Relaxed structures from a DFT study of a neutral N atom on Si's site in clean Si(001)-2×1, with its top two layers of Ge

They can include metastable forms and reference structures, such as a clean host or a free molecule. Learned potentials proposed many of the starting structures, and made any amorphous part.

A slab (Ge32H32NSi191, net moment 1 μB), relaxed in r2SCAN+rVV10 with the first 64 atoms held:
256
Lattice="15.3748 0 0 0 15.3748 0 0 0 32.5" pbc="T T F"
H 1.133 1.922 6
H 2.711 1.922 6
H 4.977 1.922 6
H 6.554 1.922 6
H 8.82 1.922 6
H 10.398 1.922 6
H 12.664 1.922 6
H 14.242 1.922 6
H 1.133 5.766 6
H 2.711 5.766 6
H 4.977 5.766 6
H 6.554 5.766 6
H 8.82 5.766 6
H 10.398 5.766 6
H 12.664 5.766 6
H 14.242 5.766 6
H 1.133 9.609 6
H 2.711 9.609 6
H 4.977 9.609 6
H 6.554 9.609 6
H 8.82 9.609 6
H 10.398 9.609 6
H 12.664 9.609 6
H 14.242 9.609 6
H 1.133 13.453 6
H 2.711 13.453 6
H 4.977 13.453 6
H 6.554 13.453 6
H 8.82 13.453 6
H 10.398 13.453 6
H 12.664 13.453 6
H 14.242 13.453 6
Si 0 1.922 6.968
Si 3.844 1.922 6.968
Si 7.687 1.922 6.968
Si 11.531 1.922 6.968
Si 0 5.766 6.968
Si 3.844 5.766 6.968
Si 7.687 5.766 6.968
Si 11.531 5.766 6.968
Si 0 9.609 6.968
Si 3.844 9.609 6.968
Si 7.687 9.609 6.968
Si 11.531 9.609 6.968
Si 0 13.453 6.968
Si 3.844 13.453 6.968
Si 7.687 13.453 6.968
Si 11.531 13.453 6.968
Si 0 0 8.327
Si 3.844 0 8.327
Si 7.687 0 8.327
Si 11.531 0 8.327
Si 0 3.844 8.327
Si 3.844 3.844 8.327
Si 7.687 3.844 8.327
Si 11.531 3.844 8.327
Si 0 7.687 8.327
Si 3.844 7.687 8.327
Si 7.687 7.687 8.327
Si 11.531 7.687 8.327
Si 0 11.531 8.327
Si 3.844 11.531 8.327
Si 7.687 11.531 8.327
Si 11.531 11.531 8.327
Si 1.92 0 9.681
Si 5.765 0 9.687
Si 9.61 0 9.681
Si 13.453 0 9.696
Si 1.921 3.844 9.68
Si 5.766 3.844 9.685
Si 9.61 3.844 9.68
Si 13.453 3.845 9.688
Si 1.921 7.687 9.68
Si 5.765 7.687 9.686
Si 9.61 7.687 9.68
Si 13.453 7.687 9.688
Si 1.922 11.53 9.68
Si 5.766 11.531 9.685
Si 9.61 11.53 9.68
Si 13.453 11.53 9.688
Si 1.919 1.923 11.036
Si 5.766 1.924 11.047
Si 9.612 1.923 11.035
Si 1.921 5.766 11.036
Si 5.766 5.765 11.045
Si 9.61 5.766 11.036
Si 13.453 5.766 11.05
Si 1.921 9.609 11.036
Si 5.765 9.609 11.045
Si 9.61 9.609 11.036
Si 13.453 9.609 11.05
Si 1.919 13.451 11.036
Si 5.766 13.451 11.047
Si 9.612 13.452 11.035
Si 13.453 1.929 11.056
Si 13.453 13.446 11.056
Si 0.01 1.931 12.409
Si 3.835 1.924 12.397
Si 7.696 1.923 12.396
Si 11.521 1.931 12.408
Si 0.007 5.767 12.403
Si 3.837 5.766 12.397
Si 7.694 5.766 12.397
Si 11.524 5.767 12.402
Si 0.007 9.607 12.403
Si 3.837 9.609 12.397
Si 7.694 9.609 12.397
Si 11.524 9.608 12.402
Si 0.01 13.443 12.409
Si 11.521 13.445 12.408
Si 3.835 13.452 12.396
Si 7.696 13.452 12.396
Si 0.008 0 13.754
Si 3.833 0 13.75
Si 7.701 0 13.751
Si 11.525 0.001 13.754
Si 3.829 3.845 13.756
Si 7.698 3.844 13.755
Si 0.016 3.856 13.775
Si 11.51 3.855 13.774
Si 0.014 7.687 13.763
Si 3.838 7.687 13.755
Si 7.698 7.687 13.755
Si 11.523 7.688 13.761
Si 0.017 11.518 13.775
Si 3.829 11.53 13.756
Si 7.698 11.53 13.755
Si 11.511 11.52 13.774
Si 1.921 0 15.125
Si 5.767 0 15.083
Si 9.614 0 15.127
Si 13.454 0 15.094
Si 5.763 3.837 15.083
Si 13.449 3.847 15.102
Si 1.931 7.687 15.14
Si 5.768 7.687 15.093
Si 9.608 7.687 15.138
Si 13.455 7.687 15.098
Si 5.763 11.537 15.083
Si 13.45 11.527 15.102
Si 1.935 3.865 15.16
Si 9.591 3.862 15.159
Si 1.935 11.51 15.16
Si 9.592 11.513 15.158
Si 5.762 1.919 16.433
Si 13.451 1.92 16.446
Si 5.767 5.756 16.431
Si 5.767 9.618 16.43
Si 5.763 13.456 16.433
Si 13.45 13.455 16.446
Si 1.913 1.921 16.493
Si 9.612 1.921 16.496
Si 1.951 5.798 16.541
Si 9.584 5.796 16.537
Si 13.452 5.769 16.451
Si 1.952 9.577 16.541
Si 9.586 9.58 16.536
Si 13.454 9.605 16.451
Si 1.913 13.454 16.493
Si 9.613 13.454 16.494
Si 3.863 1.92 17.81
Si 7.659 1.915 17.812
Si 11.559 1.92 17.833
Si 15.343 1.916 17.833
Si 11.554 5.766 17.836
Si 15.352 5.771 17.833
Si 11.555 9.609 17.835
Si 15.354 9.605 17.833
Si 3.864 13.454 17.809
Si 7.661 13.459 17.811
Si 11.558 13.456 17.833
Si 15.342 13.461 17.832
Si 3.93 5.797 17.878
Si 7.609 5.801 17.873
Si 3.93 9.576 17.88
Si 7.61 9.574 17.869
Si 3.856 -0.001 19.161
Si 7.633 -0.001 19.173
Si 11.56 0.001 19.197
Si 15.309 0 19.205
Si 3.889 3.837 19.167
Si 7.658 3.839 19.159
Si 11.585 3.841 19.192
Si 15.344 3.842 19.181
Si 11.522 7.687 19.184
Si 15.371 7.687 19.187
Si 3.889 11.537 19.166
Si 7.657 11.534 19.157
Si 11.585 11.534 19.192
Si 15.345 11.535 19.18
Si 4.135 7.686 19.311
Si 7.396 7.69 19.311
Si 2.025 7.685 20.421
Si 9.501 7.689 20.44
Si 9.613 11.532 20.448
Si 9.588 0.001 20.46
Si 1.931 3.846 20.453
Si 9.614 3.839 20.45
N 5.762 7.689 20.487
Si 1.931 11.531 20.453
Si 1.906 15.371 20.461
Si 13.475 3.844 20.63
Si 5.779 3.937 20.572
Si 13.439 7.688 20.628
Si 5.779 11.434 20.57
Si 13.475 11.534 20.63
Si 5.733 15.373 20.579
Si 13.426 0.001 20.66
Si 5.748 6.063 21.698
Si 5.752 9.306 21.695
Si 1.909 1.924 21.786
Si 9.59 1.923 21.796
Si 1.919 5.782 21.76
Si 9.621 5.771 21.762
Si 1.917 9.591 21.751
Si 9.621 9.604 21.768
Si 1.909 13.448 21.794
Si 9.589 13.45 21.787
Si 5.749 1.959 21.947
Si 5.747 13.409 21.946
Si 13.446 1.937 22.035
Si 13.467 5.768 22.008
Si 13.466 9.611 22.006
Si 13.447 13.441 22.034
Ge 3.869 5.712 23.171
Ge 7.668 5.978 23.17
Ge 7.665 9.378 23.177
Ge 3.861 9.638 23.159
Ge 7.694 1.769 23.306
Ge 3.792 2.045 23.298
Ge 11.466 5.643 23.321
Ge 0.085 5.912 23.333
Ge 0.087 9.475 23.324
Ge 11.469 9.746 23.326
Ge 3.797 13.309 23.307
Ge 11.435 13.306 23.346
Ge 7.698 13.589 23.296
Ge 0.074 1.814 23.357
Ge 11.441 2.082 23.358
Ge 0.069 13.574 23.367
Ge 8.508 3.891 24.058
Ge 2.875 7.676 24.127
Ge 10.523 7.694 24.132
Ge 8.507 11.468 24.057
Ge 10.532 0.006 24.167
Ge 1.042 3.873 24.184
Ge 1.043 11.512 24.179
Ge 2.884 15.364 24.171
Ge 3.468 3.907 24.911
Ge 8.14 7.676 24.942
Ge 3.469 11.438 24.907
Ge 0.525 0.009 25.03
Ge 10.866 3.892 24.995
Ge 0.525 7.696 25.036
Ge 10.864 11.499 24.993
Ge 8.155 15.364 25.003

A slab (Ge32H32NSi191, net moment 1 μB), relaxed in r2SCAN+rVV10 with the first 64 atoms held:
256
Lattice="15.3748 0 0 0 15.3748 0 0 0 32.5" pbc="T T F"
H 1.133 1.922 6
H 2.711 1.922 6
H 4.977 1.922 6
H 6.554 1.922 6
H 8.82 1.922 6
H 10.398 1.922 6
H 12.664 1.922 6
H 14.242 1.922 6
H 1.133 5.766 6
H 2.711 5.766 6
H 4.977 5.766 6
H 6.554 5.766 6
H 8.82 5.766 6
H 10.398 5.766 6
H 12.664 5.766 6
H 14.242 5.766 6
H 1.133 9.609 6
H 2.711 9.609 6
H 4.977 9.609 6
H 6.554 9.609 6
H 8.82 9.609 6
H 10.398 9.609 6
H 12.664 9.609 6
H 14.242 9.609 6
H 1.133 13.453 6
H 2.711 13.453 6
H 4.977 13.453 6
H 6.554 13.453 6
H 8.82 13.453 6
H 10.398 13.453 6
H 12.664 13.453 6
H 14.242 13.453 6
Si 0 1.922 6.968
Si 3.844 1.922 6.968
Si 7.687 1.922 6.968
Si 11.531 1.922 6.968
Si 0 5.766 6.968
Si 3.844 5.766 6.968
Si 7.687 5.766 6.968
Si 11.531 5.766 6.968
Si 0 9.609 6.968
Si 3.844 9.609 6.968
Si 7.687 9.609 6.968
Si 11.531 9.609 6.968
Si 0 13.453 6.968
Si 3.844 13.453 6.968
Si 7.687 13.453 6.968
Si 11.531 13.453 6.968
Si 0 0 8.327
Si 3.844 0 8.327
Si 7.687 0 8.327
Si 11.531 0 8.327
Si 0 3.844 8.327
Si 3.844 3.844 8.327
Si 7.687 3.844 8.327
Si 11.531 3.844 8.327
Si 0 7.687 8.327
Si 3.844 7.687 8.327
Si 7.687 7.687 8.327
Si 11.531 7.687 8.327
Si 0 11.531 8.327
Si 3.844 11.531 8.327
Si 7.687 11.531 8.327
Si 11.531 11.531 8.327
Si 1.92 0.001 9.681
Si 5.766 0.002 9.686
Si 9.612 0.001 9.681
Si 13.453 0.006 9.694
Si 1.921 3.844 9.68
Si 5.765 3.844 9.685
Si 9.61 3.844 9.68
Si 13.453 3.845 9.687
Si 1.921 7.685 9.681
Si 5.766 7.686 9.685
Si 9.61 7.686 9.681
Si 13.453 7.685 9.688
Si 1.921 11.53 9.682
Si 5.765 11.531 9.686
Si 9.61 11.53 9.682
Si 13.453 11.529 9.689
Si 1.919 1.924 11.036
Si 5.766 1.925 11.047
Si 9.613 1.924 11.037
Si 1.92 5.764 11.038
Si 5.765 5.763 11.046
Si 9.61 5.764 11.037
Si 1.92 9.606 11.036
Si 5.766 9.607 11.044
Si 9.612 9.606 11.037
Si 1.916 13.454 11.036
Si 5.765 13.454 11.044
Si 9.614 13.454 11.035
Si 13.452 13.453 11.049
Si 13.453 1.934 11.06
Si 13.453 5.762 11.05
Si 13.453 9.604 11.051
Si 0.012 1.935 12.412
Si 3.834 1.925 12.396
Si 7.697 1.925 12.396
Si 11.521 1.936 12.415
Si 0.006 5.76 12.405
Si 3.838 5.763 12.398
Si 7.694 5.762 12.398
Si 11.525 5.761 12.404
Si 0.007 9.601 12.404
Si 3.837 9.606 12.395
Si 7.694 9.605 12.395
Si 11.525 9.601 12.406
Si 0.003 13.451 12.405
Si 3.834 13.458 12.393
Si 7.697 13.457 12.392
Si 11.527 13.45 12.405
Si 3.832 11.534 13.743
Si 7.704 11.533 13.743
Si 0.004 0.006 13.757
Si 3.83 0.005 13.752
Si 7.696 0.003 13.751
Si 11.523 0.004 13.756
Si 3.834 3.843 13.76
Si 7.702 3.842 13.76
Si 0.026 3.855 13.788
Si 11.512 3.859 13.789
Si 0.008 7.677 13.765
Si 3.834 7.684 13.755
Si 7.693 7.683 13.754
Si 11.518 7.676 13.766
Si 0.008 11.523 13.762
Si 11.527 11.523 13.763
Si 1.917 0.01 15.128
Si 5.763 0.01 15.087
Si 9.609 0.006 15.127
Si 13.45 0.003 15.1
Si 5.768 3.833 15.088
Si 13.457 3.844 15.114
Si 1.925 7.676 15.139
Si 5.763 7.684 15.093
Si 9.599 7.673 15.139
Si 13.45 7.674 15.105
Si 1.927 11.527 15.129
Si 5.769 11.546 15.066
Si 9.609 11.522 15.133
Si 13.456 11.512 15.11
Si 1.949 3.867 15.175
Si 9.589 3.867 15.175
Si 5.765 5.749 16.434
Si 5.766 9.63 16.409
Si 13.457 13.449 16.44
Si 5.766 13.461 16.424
Si 1.925 1.923 16.51
Si 5.769 1.922 16.451
Si 9.609 1.92 16.507
Si 13.448 1.92 16.463
Si 13.46 5.761 16.468
Si 1.918 9.597 16.49
Si 9.606 9.591 16.495
Si 13.448 9.584 16.468
Si 1.917 13.457 16.48
Si 9.617 13.454 16.481
Si 1.971 5.795 16.566
Si 9.559 5.794 16.567
Si 3.876 1.927 17.839
Si 7.664 1.927 17.838
Si 15.347 1.916 17.841
Si 11.548 5.75 17.837
Si 3.88 9.611 17.794
Si 7.646 9.606 17.806
Si 11.54 9.576 17.843
Si 15.358 9.586 17.837
Si 11.562 13.442 17.817
Si 15.352 13.443 17.823
Si 3.865 13.472 17.799
Si 7.666 13.463 17.797
Si 11.551 1.907 17.853
Si 3.955 5.812 17.914
Si 7.571 5.806 17.916
Si 15.368 5.757 17.851
Si 3.867 11.54 19.124
Si 7.642 11.538 19.134
Si 3.888 3.841 19.214
Si 7.621 3.836 19.22
Si 11.543 3.836 19.206
Si 15.329 3.832 19.211
Si 11.503 7.648 19.206
Si 0.051 7.671 19.21
Si 11.559 11.52 19.168
Si 15.322 11.517 19.177
Si 11.588 15.345 19.2
Si 3.899 15.37 19.186
Si 7.671 15.365 19.174
Si 15.349 15.36 19.186
Si 4.187 7.787 19.252
Si 7.338 7.774 19.259
N 5.762 8.075 20.143
Si 9.449 7.646 20.445
Si 1.92 11.53 20.427
Si 9.592 11.527 20.428
Si 1.936 -0.001 20.461
Si 1.92 3.835 20.486
Si 9.581 3.843 20.498
Si 2.102 7.687 20.467
Si 5.745 11.44 20.534
Si 9.623 15.353 20.469
Si 13.429 3.821 20.636
Si 13.47 7.66 20.617
Si 13.432 11.503 20.611
Si 5.797 15.299 20.604
Si 13.479 15.329 20.637
Si 5.749 3.753 20.666
Si 5.768 9.272 21.515
Si 9.612 9.58 21.707
Si 1.934 1.906 21.818
Si 9.614 1.899 21.797
Si 1.971 5.76 21.814
Si 1.911 9.617 21.772
Si 1.933 13.441 21.766
Si 9.614 13.424 21.805
Si 9.561 5.76 21.855
Si 5.772 13.345 21.937
Si 5.78 1.81 22.034
Si 13.455 1.883 21.997
Si 13.449 5.747 22.013
Si 13.444 9.582 21.989
Si 13.465 13.397 22.023
Si 5.793 5.528 22.185
Ge 7.648 9.455 23.043
Ge 3.92 9.217 23.119
Ge 11.479 1.756 23.329
Ge 7.78 1.882 23.348
Ge 0.056 1.983 23.346
Ge 0.063 5.578 23.339
Ge 11.436 9.456 23.278
Ge 0.063 9.679 23.313
Ge 7.707 13.149 23.314
Ge 0.096 13.221 23.336
Ge 3.809 13.46 23.264
Ge 3.798 1.648 23.377
Ge 3.785 5.727 23.4
Ge 11.462 5.893 23.358
Ge 11.472 13.533 23.372
Ge 7.743 5.404 23.497
Ge 3.063 11.296 23.993
Ge 8.634 7.528 24.123
Ge 1.004 7.628 24.14
Ge 10.454 11.471 24.137
Ge 2.833 3.678 24.24
Ge 10.595 3.806 24.217
Ge 8.677 15.175 24.177
Ge 0.984 15.288 24.169
Ge 8.019 11.235 24.856
Ge 0.458 3.776 25.029
Ge 3.381 7.615 24.972
Ge 10.98 7.708 25.015
Ge 0.71 11.415 24.983
Ge 3.349 15.197 25.02
Ge 11.031 15.337 25.03
Ge 8.271 3.604 25.123

A slab (Ge32H32NSi191, net moment 1 μB), relaxed in r2SCAN+rVV10 with the first 64 atoms held:
256
Lattice="15.3748 0 0 0 15.3748 0 0 0 32.5" pbc="T T F"
H 1.133 1.922 6
H 2.711 1.922 6
H 4.977 1.922 6
H 6.554 1.922 6
H 8.82 1.922 6
H 10.398 1.922 6
H 12.664 1.922 6
H 14.242 1.922 6
H 1.133 5.766 6
H 2.711 5.766 6
H 4.977 5.766 6
H 6.554 5.766 6
H 8.82 5.766 6
H 10.398 5.766 6
H 12.664 5.766 6
H 14.242 5.766 6
H 1.133 9.609 6
H 2.711 9.609 6
H 4.977 9.609 6
H 6.554 9.609 6
H 8.82 9.609 6
H 10.398 9.609 6
H 12.664 9.609 6
H 14.242 9.609 6
H 1.133 13.453 6
H 2.711 13.453 6
H 4.977 13.453 6
H 6.554 13.453 6
H 8.82 13.453 6
H 10.398 13.453 6
H 12.664 13.453 6
H 14.242 13.453 6
Si 0 1.922 6.968
Si 3.844 1.922 6.968
Si 7.687 1.922 6.968
Si 11.531 1.922 6.968
Si 0 5.766 6.968
Si 3.844 5.766 6.968
Si 7.687 5.766 6.968
Si 11.531 5.766 6.968
Si 0 9.609 6.968
Si 3.844 9.609 6.968
Si 7.687 9.609 6.968
Si 11.531 9.609 6.968
Si 0 13.453 6.968
Si 3.844 13.453 6.968
Si 7.687 13.453 6.968
Si 11.531 13.453 6.968
Si 0 0 8.327
Si 3.844 0 8.327
Si 7.687 0 8.327
Si 11.531 0 8.327
Si 0 3.844 8.327
Si 3.844 3.844 8.327
Si 7.687 3.844 8.327
Si 11.531 3.844 8.327
Si 0 7.687 8.327
Si 3.844 7.687 8.327
Si 7.687 7.687 8.327
Si 11.531 7.687 8.327
Si 0 11.531 8.327
Si 3.844 11.531 8.327
Si 7.687 11.531 8.327
Si 11.531 11.531 8.327
Si 1.922 0 9.694
Si 5.765 0 9.685
Si 9.609 0 9.682
Si 13.454 0 9.685
Si 1.922 3.845 9.684
Si 5.765 3.844 9.685
Si 9.609 3.844 9.68
Si 13.453 3.844 9.685
Si 1.922 7.687 9.684
Si 5.766 7.687 9.685
Si 9.609 7.687 9.68
Si 13.453 7.687 9.685
Si 1.922 11.53 9.684
Si 5.765 11.531 9.685
Si 9.609 11.531 9.68
Si 13.453 11.531 9.685
Si 5.765 1.923 11.043
Si 9.61 1.924 11.037
Si 13.454 1.923 11.044
Si 1.922 5.766 11.043
Si 5.766 5.766 11.044
Si 9.609 5.766 11.035
Si 13.453 5.766 11.044
Si 1.922 9.609 11.043
Si 5.766 9.609 11.044
Si 9.609 9.609 11.035
Si 13.453 9.609 11.044
Si 5.764 13.452 11.044
Si 9.609 13.451 11.037
Si 13.454 13.452 11.044
Si 1.922 1.93 11.051
Si 1.922 13.445 11.051
Si 3.847 1.931 12.409
Si 7.69 1.923 12.396
Si 11.529 1.923 12.397
Si 15.372 1.932 12.409
Si 0.001 5.767 12.402
Si 3.843 5.767 12.403
Si 7.693 5.765 12.396
Si 11.525 5.766 12.397
Si 0.001 9.607 12.402
Si 3.843 9.608 12.403
Si 7.693 9.609 12.396
Si 11.526 9.609 12.397
Si 3.847 13.445 12.41
Si 15.372 13.443 12.41
Si 7.69 13.452 12.396
Si 11.529 13.452 12.397
Si 0.005 0 13.753
Si 3.838 0 13.756
Si 7.692 0 13.751
Si 11.523 0 13.752
Si 7.696 3.844 13.755
Si 11.527 3.845 13.755
Si 3.855 3.856 13.775
Si 15.369 3.857 13.776
Si -0.001 7.687 13.762
Si 3.839 7.688 13.762
Si 7.694 7.687 13.753
Si 11.518 7.688 13.755
Si 3.855 11.519 13.775
Si 7.696 11.53 13.755
Si 11.527 11.53 13.755
Si 15.369 11.517 13.776
Si 1.92 0 15.122
Si 5.767 0 15.097
Si 9.606 0 15.122
Si 13.451 0 15.093
Si 1.925 3.846 15.127
Si 9.612 3.834 15.12
Si 5.791 3.864 15.129
Si 13.433 3.867 15.13
Si 1.918 7.687 15.126
Si 5.772 7.688 15.106
Si 9.605 7.687 15.128
Si 13.44 7.687 15.106
Si 1.925 11.529 15.127
Si 5.791 11.511 15.129
Si 9.612 11.54 15.119
Si 13.433 11.508 15.13
Si 13.453 1.922 16.446
Si 5.773 13.453 16.45
Si 13.453 13.453 16.445
Si 1.924 1.922 16.485
Si 5.773 1.922 16.451
Si 9.61 1.918 16.488
Si 1.921 5.766 16.487
Si 5.799 5.798 16.494
Si 9.606 5.754 16.478
Si 13.416 5.801 16.497
Si 1.921 9.608 16.487
Si 5.799 9.577 16.494
Si 9.606 9.621 16.478
Si 13.416 9.574 16.498
Si 1.924 13.453 16.485
Si 9.61 13.457 16.488
Si 3.868 1.919 17.819
Si 7.671 1.918 17.829
Si 11.556 1.912 17.82
Si 15.355 1.923 17.82
Si 3.868 5.767 17.822
Si 15.349 5.763 17.823
Si 3.867 9.607 17.822
Si 15.349 9.611 17.824
Si 3.868 13.456 17.818
Si 7.671 13.458 17.829
Si 11.556 13.462 17.819
Si 15.355 13.453 17.819
Si 7.725 5.791 17.886
Si 11.485 5.795 17.887
Si 7.725 9.584 17.886
Si 11.485 9.58 17.887
Si 3.897 0 19.178
Si 7.683 0 19.188
Si 11.588 -0.001 19.187
Si 15.359 0 19.172
Si 3.867 3.841 19.171
Si 7.648 3.838 19.189
Si 11.549 3.832 19.171
Si 15.328 3.841 19.181
Si 3.923 7.687 19.167
Si 15.315 7.687 19.16
Si 3.867 11.534 19.171
Si 7.648 11.538 19.189
Si 11.55 11.543 19.171
Si 15.328 11.535 19.18
Si 7.924 7.687 19.316
Si 11.297 7.687 19.334
N 9.586 7.687 20.367
Si 1.939 0 20.459
Si 9.644 -0.001 20.476
Si 1.913 3.844 20.461
Si 9.605 3.93 20.458
Si 1.931 7.686 20.46
Si 9.605 11.444 20.457
Si 1.913 11.531 20.461
Si 5.789 0 20.603
Si 13.486 -0.001 20.608
Si 5.742 3.843 20.604
Si 13.432 3.843 20.599
Si 5.863 7.687 20.579
Si 13.389 7.688 20.583
Si 5.742 11.531 20.604
Si 13.432 11.532 20.599
Si 9.639 6.07 21.509
Si 9.639 9.304 21.507
Si 1.924 1.922 21.791
Si 9.621 1.966 21.797
Si 1.923 5.766 21.794
Si 1.924 9.609 21.791
Si 9.62 13.407 21.798
Si 1.923 13.453 21.793
Si 13.468 9.597 21.949
Si 5.76 1.918 21.98
Si 13.453 1.923 21.981
Si 5.741 5.786 21.951
Si 13.467 5.778 21.951
Si 5.742 9.589 21.95
Si 5.759 13.456 21.981
Si 13.453 13.451 21.982
Ge 7.803 5.725 23.12
Ge 11.428 6.012 23.142
Ge 11.427 9.367 23.14
Ge 7.803 9.646 23.119
Ge 3.79 1.786 23.328
Ge 11.489 1.798 23.337
Ge 7.74 2.044 23.305
Ge 0.054 2.057 23.324
Ge 0.046 5.63 23.324
Ge 3.791 5.91 23.335
Ge 3.791 9.47 23.332
Ge 0.049 9.738 23.321
Ge 0.053 13.311 23.327
Ge 7.739 13.327 23.305
Ge 3.791 13.594 23.33
Ge 11.489 13.579 23.338
Ge 10.542 3.918 23.958
Ge 10.54 11.459 23.957
Ge 8.711 7.686 24.143
Ge 2.88 3.846 24.165
Ge 0.962 7.684 24.165
Ge 2.881 11.533 24.163
Ge 0.966 15.372 24.162
Ge 8.648 15.373 24.165
Ge 8.224 3.962 24.807
Ge 8.223 11.409 24.806
Ge 3.331 0.003 25.019
Ge 11.004 0.001 25.02
Ge 0.508 3.844 25.012
Ge 3.324 7.691 25.024
Ge 11.093 7.69 24.98
Ge 0.51 11.523 25.012
